According to sX-LDA, the (11-20) surface of LiAuH2 [R-3m] (11.0 Å film) has a theoretical direct band gap of 2.260 eV.

According to DFT (r2SCAN), the (11-20) surface of InGaPSb [P3m1] (8.4 Å film) has a theoretical direct band gap of 1.254 eV.

According to hybrid DFT (HSE06), PbZnSe<sub>2</sub> [No. 186] has a theoretical direct band gap of 1.860 eV.

At the hybrid DFT (HSE06) level, the (010) surface of Zr2NiS4 [Cm] (5.5 Å film) shows a theoretical direct band gap of 0.898 eV.

At the hybrid DFT (HSE06) level, Ge<sub>3</sub>Si<sub>2</sub>C(11-20) [No. 156] (3.7 Å slab) shows a theoretical direct band gap of 1.288 eV.

According to hybrid DFT (HSE06), CsCNSe [No. 62] has a theoretical direct band gap of 4.844 eV.

According to HISS, Ruddlesden-Popper Sr<sub>2</sub>TiO<sub>4</sub>(100) [No. 139] (7.7 Å slab) has a theoretical direct band gap of 4.743 eV.

At the HSE12 level, HfSe [I41md] shows a theoretical direct band gap of 0.372 eV.

At the HISS+SOC level, InGa<sub>4</sub>NAs<sub>4</sub>(010) [No. 8] (3.9 Å slab) shows a theoretical direct band gap of 2.818 eV.

According to hybrid DFT (HSE06), KCaSbI<sub>6</sub>(11-20) [No. 149] (11.8 Å slab) has a theoretical direct band gap of 2.765 eV.

At the HSE12s level, TlPO<sub>3</sub>(001) [No. 14] (6.0 Å slab) shows a theoretical direct band gap of 5.333 eV.

According to DFT (r2SCAN), La<sub>4</sub>Br<sub>5</sub>Cl(010) [No. 12] (4.0 Å slab) has a theoretical direct band gap of 0.506 eV.

At the HISS level, Ba<sub>2</sub>SnBi<sub>2</sub>(100) [No. 36] (4.7 Å slab) shows a theoretical direct band gap of 1.504 eV.

According to HISS, HgP<sub>2</sub>(100) [No. 33] (19.6 Å slab) has a theoretical direct band gap of 2.384 eV.

According to MS1, B<sub>3</sub>PAsSb [No. 8] has a theoretical direct band gap of 1.351 eV.

At the DFT-PBEsol level, the (11-20) surface of MgCu2Se2 [R-3m] (7.8 Å film) shows a theoretical direct band gap of 0.717 eV.

According to HISS+SOC, LiBaGaP<sub>2</sub>(001) [No. 12] (8.3 Å slab) has a theoretical direct band gap of 1.712 eV.

According to DFT (r2SCAN), YAgOSe(11-20) [No. 166] (9.9 Å slab) has a theoretical direct band gap of 1.341 eV.

According to HSE12, a 2D slab of Mo<sub>2</sub>SeTe<sub>3</sub> [No. 12] (number of layers: 2) has a theoretical direct band gap of 1.643 eV.

According to LAK, Ge<sub>3</sub>SeTe<sub>2</sub>(11-20) [No. 156] (10.2 Å slab) has a theoretical direct band gap of 1.012 eV.

According to hybrid DFT (HSE06), Cs<sub>2</sub>Li<sub>3</sub>I<sub>5</sub>(010) [No. 12] (9.3 Å slab) has a theoretical direct band gap of 4.732 eV.

At the hybrid DFT (HSE06) level, CaMgGe [No. 129] shows a theoretical direct band gap of 0.562 eV.

At the HSEsol level, the (11-20) surface of LuTlS2 [R-3m] (7.7 Å film) shows a theoretical direct band gap of 2.749 eV.

At the hybrid DFT (HSE06) level, a 2D slab of Mo<sub>2</sub>STe<sub>3</sub> [No. 12] (number of layers: 2) shows a theoretical direct band gap of 1.491 eV.

At the SCAN level, HfTeHI [No. 160] shows a theoretical direct band gap of 2.210 eV.

According to DFT-PBEsol, NaAuSe<sub>2</sub> [No. 14] has a theoretical direct band gap of 1.053 eV.

According to hybrid DFT (HSE06), the (11-20) surface of CsBiSTe [R3m] (8.7 Å film) has a theoretical direct band gap of 2.427 eV.

At the mBEEF level, a (100) film of YInGaN3 (about 11 Å thick (on the ordered crystal's own axes), with P for the outermost N) shows a theoretical direct band gap of 0.915 eV.

At the HSE12 level, CaAgSb [No. 62] shows a theoretical direct band gap of 0.965 eV.

At the DFT (r2SCAN) level, RbAgHgSe<sub>2</sub>(010) [No. 12] (4.4 Å slab) shows a theoretical direct band gap of 2.369 eV.

According to HISS+SOC, Sr<sub>2</sub>ZnPBi(010) [No. 11] (8.9 Å slab) has a theoretical direct band gap of 1.245 eV.

According to hybrid DFT (HSE06), SrSbS<sub>2</sub>I(110) [No. 11] (4.2 Å slab) has a theoretical direct band gap of 3.103 eV.